Calculated properties

With r2SCAN, we obtain for Pt at an Ti site in a-Ti<sub>35</sub>Al<sub>15</sub>N<sub>50</sub> (averaged over sites) (remark: not checked against measurements; a learned potential made the glass) a substitution energy with bulk Pt and bulk Ti as reference states of 3.11 eV. With r²SCAN+rVV10, we obtain for CHF<sub>3</sub> adsorbed on GaN(0001) with NH<sub>2</sub> on 3/4 of the top Ga atoms and NH<sub>3</sub> on the remaining 1/4 (molecularly adsorbed at 0.95 per nm²) (remark: the slab has an unscreened polarization field) an energy cost of deforming the surface to its adsorbed geometry of 0.02 eV, an adsorbate deformation energy of 0.00 eV, a ΔE<sub>int</sub> of the deformed adsorbate and slab of -0.28 eV, a non-local van der Waals contribution to the adsorption energy of -0.13 eV, a zero-point vibrational energy difference upon adsorption of 0.01 eV and a highest harmonic ν̃ of the adsorbate of 3101 cm^-1. Calculations on c-C5H5(a) + O(a) → c-[CCHCHCHCH](a) + OH(a) on Ir(100) with harmonic transition-state theory on rev-vdW-DF2 (remark: this method missed its lab check on barriers) yield a log10 k<sub>fwd</sub> (s⁻¹ per site, unit coverages) at 200 °C of 1.6, a log10 k<sub>fwd</sub> (s⁻¹ per site, unit coverages) at 300 °C of 3.5, a log10 k<sub>fwd</sub> (s⁻¹ per site, unit coverages) at 400 °C of 4.8 and a log10 k<sub>b</sub> (s⁻¹ per site, unit coverages) at 300 °C of 8.2. Calculations on an O atom (bonded to 2 In and 1 Ga; to 2 In, 1 Ga and 1 Zn without the defect; 2.85 Å from the defect) at an O vacancy (charge 0; the missing O was bonded to 2 In, 1 Ga and 1 Zn; nearest metals Zn at 1.4 Å, In at 1.8 Å, In at 2.3 Å, Ga at 2.7 Å and Ga at 3.8 Å) in a-In–Ga–Zn–O with cation ratio In:Ga:Zn = 2:3:1 with r2SCAN (remark: such values missed their lab check; a learned potential made the glass) yield a C_Q(¹⁷O) of 4.50 MHz and a η (EFG) of 0.40.